Simulation summary

Rb2KNbO4 in I-42m, neutral Rb-on-K antisite, 32-atom cell, from the pure elements by PBEsol -> E_form 0.05 eV
As2FeZr6 in P31m, No. 157, Ga dopant on an As site, 1 of 6 replaced by HSE06 (remark: doubtful: the cells may differ in a second way, such as a distortion that only some of them made, so their differences needn't come from the stated change) -> DOS within ~0.4 eV of E_F 0.585 states/eV per atom
(110) Sb2Sr surface in P21/m, No. 11, slab thickness = 9.5 Å by r2SCAN -> work function Φ 4.19 eV
LuAu4 in I4/m by r2SCAN -> DOS within ~0.2 eV of E_F 0.261 states/eV per atom
CsK2AsO4 in I-42m, (100) surface, 12.7 Å film by HSE03 -> calculated bandgap energy 4.20 eV
Bi3Li12Sb in Imm2, No. 44 by SevenNet-l3i5 (machine-learned potential) -> max. Γ phonon freq. (computed cell) 402.4 cm⁻¹, energy of mixing ΔE_mix (reference states: Li3Bi and Li3Sb, both in space group P63/mmc) 0.588 meV per atom
NbS2Se2W in P3m1, No. 156 by HSE06 -> DOS within ~0.4 eV of E_F 0.310 states/eV per atom
SSe2TeW2 in P3m1, No. 156, neutral Se on the W site (next to 3 S and 3 Se), 24-atom supercell, referenced to the pure elements by r2SCAN+rVV10 (remark: doubtful: it includes the strain energy of another functional's geometry) -> E_form 5.05 eV
InIr2Mg in Fm-3m, No. 225, Ca dopant on a Mg site, 1 of 8 replaced by r2SCAN -> DOS within ~0.4 eV of E_F 0.333 states/eV per atom
Sc3PTe in P-1, neutral O interstitial, 30-atom cell, from the pure elements by HSE06 (remark: doubtful: it includes the strain energy of another functional's geometry) -> E_form -5.46 eV
(110) AuPdSc2 surface in P4/mmm, No. 123, slab thickness = 9.4 Å by PBEsol -> surface energy per unit area 1.31 J/m^2
CdS2Zn in Cm, No. 8, neutral Cd vacancy defect (site 2 of 2), 32-site supercell by LDA (remark: doubtful: the moment doesn't fit the electron count, so bands are partly filled on this k-mesh) -> calculated widest band gap in the vicinity of the Fermi level 1.251 eV, calculated electronic gap between occupied and empty levels 0.000 eV